First-principles data

crystal, symmetry, measured, method, formation enthalpy [eV atom⁻¹]
rhombohedral Sb2Te3, R-3m, "formation enthalpy -56.5 kJ/mol (rhombohedral, 298 K)", "PET-OMATPES (a learned potential that was trained on r2SCAN), at its own relaxed structure and not DFT's", -0.15